Calculated properties

tBuCOOH adsorbed on 4H-SiC(0001), with one OH on each top Si atom, adsorbed as the whole molecule, 1.02 per square nanometre by r2SCAN+rVV10 (remark: an idealized termination) → shortest O-H···O hydrogen bond length, from the adsorbate's H to the acceptor 1.67 Å, largest O-H bond length change upon adsorption 0.028 Å, largest C-O bond length change upon adsorption -0.027 Å
HF on the (101) surface of α-cristobalite SiO$_{2}$ carrying 4.9 Si–H groups per nm², adsorbed as the whole molecule, 0.61 per square nanometre by r2SCAN+rVV10 → shortest H-bond distance r(H···O), adsorbate F-H donor 1.82 Å, largest F-H bond length change upon adsorption 0.015 Å
SiMe3(OEt) adsorbed on Si(100)-(2×1), with one OH and one H on each dimer, and every OH on the same side of the row, adsorbed as the whole molecule, 0.85 per square nanometre by r2SCAN+rVV10 → minimum H-bond length, surface O-H···O (H···acceptor distance) 1.76 Å, largest Si-O bond length change upon adsorption 0.037 Å, largest C-O bond length change upon adsorption 0.023 Å, largest Si-C bond length change upon adsorption -0.016 Å
MeSH adsorbed on amorphous Si3N4 with 4.3 NH2 and 4.3 NH per nm², coverage 0.86 per nm², intact by r2SCAN+rVV10 (remark: one small patch, and a learned potential made the glass; the surface is metastable, as it has a lower form) → shortest H-bond distance r(H···N), adsorbate S-H donor 1.99 Å, largest S-H bond length change upon adsorption 0.030 Å, largest S-C bond length change upon adsorption 0.003 Å, largest C-H bond length change upon adsorption 0.002 Å
SiH3(OH) adsorbed on hydroxylated α-Al2O3(0001), with 15.3 bridging OH per nm², coverage 0.73 per nm², intact by r2SCAN+rVV10 → shortest O-H···O hydrogen bond length, from the adsorbate's H to the acceptor 1.53 Å, largest O-H bond length change upon adsorption 0.057 Å, largest Si-O bond length change upon adsorption -0.012 Å, largest Si-H bond length change upon adsorption 0.008 Å
tricarbonyl(1,3-cyclohexadiene)ruthenium adsorbed on hydroxylated anatase TiO2(001), with 4.7 terminal OH per nm², adsorbed as the whole molecule, 0.78 per square nanometre by r2SCAN+rVV10 (remark: the real surface's reconstruction is left out) → minimum H-bond length, surface O-H···O (H···acceptor distance) 2.05 Å, largest Ru-C bond length change upon adsorption 0.019 Å
pyrrole adsorbed on TiN(111), with a full layer of O in the places of the next N, and H on one O in three, adsorbed as the whole molecule, 1.08 per square nanometre by r2SCAN+rVV10 (remark: an idealized termination) → shortest H-bond distance r(H···O), adsorbate N-H donor 2.04 Å, largest N-H bond length change upon adsorption 0.010 Å